DFT results

We ran r2SCAN on CoIn3 (P42/mnm) (+1.5% uniaxial strain along [110]) and found that its strain energy is 1.650 meV per atom and its stress along the uniaxial loading direction (positive for tension) is 1.743 GPa.